Calculated properties

Calculations on AcLaTl2Se2S2 in P2/m (shear strain of +2.25% between the [010] and [100] directions) with GGA-PBEsol yield an energy relative to the unstrained structure of 1.173 meV per atom and a stress in shear of 0.547 GPa.

With GFN1-xTB (tight binding), we obtain for Sn2GeSi in P-4m2 (-1% biaxial strain in the (001) plane) an energy relative to the unstrained structure of 1.235 meV per atom and an average in-plane stress (tensile positive) of -0.704 GPa.

Calculations on Li2CaMgBr4Cl2 in P1 (-1% uniaxial strain along [010]) with r²SCAN yield an energy relative to the unstrained structure of 0.284 meV per atom and a uniaxial stress (+ tensile, − compressive) of -0.369 GPa.

With r²SCAN, we obtain for 6H-SiC ((11-20) biaxial strain, ε = +2%) an energy relative to the unstrained structure of 14.43 meV per atom and an average in-plane stress (tensile positive) of 10.86 GPa.

With r²SCAN+SOC, we obtain for Mg3TaN3 in Cmcm (-1% biaxial strain in the (100) plane) an energy relative to the unstrained structure of 1.060 meV per atom and an average in-plane stress (tensile positive) of -1.319 GPa.

With PET-MAD-S 1.6 (machine-learned potential), we obtain for ZrAuCu4 in F-43m (+1.6% (111) biaxial strain, out-of-plane dimension fixed) an energy relative to the unstrained structure of 6.585 meV per atom and an average in-plane stress (tensile positive) of 4.567 GPa.

Calculations on In2GaN3 in P-3m1 (+1.5% uniaxial strain parallel to [0001]) with PET-OMat-S+D3(BJ) (machine-learned potential) yield an energy relative to the unstrained structure of 2.796 meV per atom and a uniaxial stress (+ tensile, − compressive) of 5.082 GPa.

With EAM (force field), we obtain for CsCl-type CoAl (+3% (111) biaxial strain, out-of-plane dimension fixed) an energy relative to the unstrained structure of 18.50 meV per atom and an average in-plane stress (tensile positive) of 6.171 GPa.